First-principles data

threefold-coordinated C atom with one dangling bond and three Si neighbours, near the interface between SiO$_{2}$ and the polar (0001) and (000-1) faces of 4H-SiC (model no. 2), depth 1.0 Å in the 4H-SiC, SiO$_{2}$ on C-face (000$\bar{1}$), interface 2; HSE06 (remark: one site in one model; one charge is only metastable; this method failed its lab check); Franck–Condon level for +1 → 0 above the valence band top of 4H-SiC 0.15 eV; relaxation energy after the vertical transition from charge +1 to 0 0.41 eV; mass-weighted structural difference between the equilibrium geometries in charge states +1 and 0 1.2 amu^½ Å